Simulation summary

formula & space group & system & functional & remark & result \\
\hline
isolated Cu adatom on one Ta layer pseudomorphic with Mo(110) & - & - & transition-state theory on r2SCAN+rVV10 & not checked against measurements; the added element's arrangement is assumed & k$_{hop}$ per path along the easiest direction (T = 25 °C) 1.7e+07 s⁻¹; k$_{hop}$ per path along the easiest direction (T = 100 °C) 1.6e+08 s⁻¹; k$_{hop}$ per path along the easiest direction (T = 250 °C) 2.1e+09 s⁻¹; k$_{hop}$ per path along the easiest direction (T = 400 °C) 8.6e+09 s⁻¹ \\
gas-phase reaction Zr(NH2)(NMe2)3 → Zr(NH2)(NMe2)2 + NMe2 & - & - & PBE0-D3(BJ) & - & reactant Zr-N distance to the leaving group 2.050 Å; total Mayer-Wiberg bond order to the leaving ligand 0.96; reciprocal of the compliance constant of the bond that breaks 282 N/m; Bader fragment charge of the leaving ligand before dissociation -0.59 e; bond snapping energy (electronic, unrelaxed fragments) 386 kJ/mol \\
gaseous Ta(O)Me3⁻ & - & doublet, anion of: trimethyloxotantalum & ωB97X-D3(BJ) & - & zero-point vibrational energy 2.856 eV \\
rhombohedral InGaZnO$_4$ (R3m) with F substituting for 6.25% of the O (3.1×10²¹ dopants per cm³) & - & crystal with Ga and Zn in separate layers, periodic array of neutral dopants, site beside 1 Ga and 3 Zn, at the undoped r2SCAN lattice, a competing form, moved to the site beside 1 Ga and 3 In, site symmetry 3m & r²SCAN & not checked against measurements & energy relative to the preferred configuration with 3m site symmetry 0.05 eV; interatomic distance from F averaged over its first nearest neighbors (1NN) 2.256 Å; shortest nearest-neighbour bond length at the fluorine atom 2.165 Å; d$_{max}$(F–NN) 2.287 Å; distance of F from the ideal lattice position 0.02 Å \\
BN & F$\bar{4}$3m & H$_\text{i}$ center, neutral, 1 unpaired electron, 1e20 defects/cm³ & r2SCAN + T-matrix and Boltzmann transport & this method missed its lab check; leaves out scattering by the defect's spin or reorientation & lattice thermal conductivity (T = 300 K, boundary mean free path Λ$_b$ = 20 nm) 59.4 W m⁻¹ K⁻¹; lattice thermal conductivity (T = 300 K, boundary mean free path Λ$_b$ = 100 nm) 158 W m⁻¹ K⁻¹; lattice thermal conductivity (T = 300 K, boundary mean free path Λ$_b$ = 1000 nm) 331 W m⁻¹ K⁻¹ \\
low-density amorphous structure of InGaZnO$_4$ at 5.24 grams per cubic centimetre & - & O atom (bonded to 2 In and 1 Ga; 2.86 Å from the defect) at an O vacancy holding two H (charge 0; as two H on metals; the missing O was bonded to 2 Ga and 1 Zn; nearest metals Ga at 1.9 Å, Zn at 2.1 Å, Ga at 2.2 Å, In at 3.4 Å and Ga at 3.7 Å) & r²SCAN & not checked against measurements; a learned potential made the glass; with the core hole its sign may differ & ΔE$_B$(O 1s, initial state) with respect to the pristine-film O average 0.14 eV; O 1s binding energy shift in the initial-state approximation, relative to the same atom without the defect 0.11 eV \\
monoclinic HfO$_2$ & P2$_1$/c & Cu$_\text{Hf}$ center, charge -1, spin 1, about C1 symmetry & DD-PBE0 on HSE06 geometries & the ground state is unsure & total copper spin population 1.02 electrons; total hafnium spin population 0.01 electrons; total oxygen spin population 0.98 electrons \\
reaction AlH(iPr-amd)* → AlH* + iPr-amd* on Al/Ni-terminated NiAl(110) & - & iPr-amd: N,N'-diisopropylacetamidinate & rev-vdW-DF2 & this method puts whole depositions too far uphill & ΔE$_{rxn}$ (species adsorbed separately) 0.90 eV \\
the gas-phase dissociative electron attachment e⁻ + Ge(OMe) → Ge + OCH3⁻ & - & - & PBE0-D3(BJ)//ωB97X-D3(BJ) & not checked against measurements; an atom's spin-orbit lowering may be too small & reaction threshold energy from thermochemistry at 0 K 2.17 eV \\
Li/Sc co-substituted ZnO in the layered hexagonal phase, kept flat, with cation-site fractions of 25% and 25%, respectively & - & stress-free, one quasi-random Zn24Li12Sc12O48 cell & r²SCAN & not checked against measurements & ΔE relative to wurtzite 2.1 meV per formula unit \\
bare GaAs(110) & - & surface Ga atom (bonded to 3 As, and to C of the adsorbate; 0.1 Å below the adsorbate-free surface's top heavy atom) beside reacted InMe3 (split into C2H6In (on As) and CH3 (on Ga)), coverage 0.74 per nm² & r2SCAN ΔSCF on r2SCAN+rVV10 geometries & its lab check passed, but had no case like this; other products may be lower & ΔBE(Ga 2p3/2) vs. the substrate peak -0.42 eV; initial-state Ga 2p3/2 chemical shift referenced to the substrate signal -0.71 eV; final-state relaxation term in BE(Ga 2p3/2) − BE(substrate Ga 2p3/2) 0.29 eV \\
gaseous AlCl(NEtMe) & - & name: chloro(ethylmethylamido)aluminium & ωB97M-V//ωB97X-D3(BJ) & not checked against measurements & ionisation energy (vertical) 7.73 eV; IE_ad (rearranged cation structure) 6.45 eV; vertical electron affinity 1.23 eV; adiabatic electron affinity EA_ad 1.86 eV; anion VDE 2.28 eV \\